With a fit to the RPA's screening (on r²SCAN's bands), we obtain for ordered Ge0.75Si0.25S2 (I-4, tetragonal) a screening parameter of 1.23 Å⁻¹. Calculations on O8 Sr6 Zr1 (Fm-3m, cubic) with a fit to the RPA's screening (on r²SCAN's bands) yield a screening parameter of 1.36 Å⁻¹. With a fit to the RPA's screening (on r²SCAN's bands), we obtain for gamma-In2Se3 a screening parameter of 1.17 Å⁻¹. Calculations on Ca5 Ga6 O14 (Cmc21, orthorhombic) with a fit to the RPA's screening (on r²SCAN's bands) yield a screening parameter of 1.37 Å⁻¹. With a fit to the RPA's screening (on r²SCAN's bands), we obtain for Au1 K1 S1 (Cmcm, orthorhombic) a screening parameter of 1.21 Å⁻¹. With a fit to the RPA's screening (on r²SCAN's bands), we obtain for Be3 Se4 Zn1 (P-4m2, tetragonal) a screening parameter of 1.26 Å⁻¹. Calculations on Be2 Ge1 N4 Zr1 (I-42m, tetragonal) with a fit to the RPA's screening (on r²SCAN's bands) yield a screening parameter of 1.44 Å⁻¹. Calculations on MoSi2N4 (R3m) with a fit to the RPA's screening (on r²SCAN's bands) yield a screening parameter of 1.43 Å⁻¹. Calculations on Be2SeS (P-42c) with a fit to the RPA's screening (on r²SCAN's bands) yield a screening parameter of 1.30 Å⁻¹. With a fit to the RPA's screening (on r²SCAN's bands), we obtain for P3 Pa1 Sr2 (C2/m, monoclinic) a screening parameter of 1.25 Å⁻¹. Calculations on Mg4Zr13O30 (P1) with a fit to the RPA's screening (on r²SCAN's bands) yield a screening parameter of 1.42 Å⁻¹. Calculations on Tl3LaS3 (P21/m) with a fit to the RPA's screening (on r²SCAN's bands) yield a screening parameter of 1.17 Å⁻¹.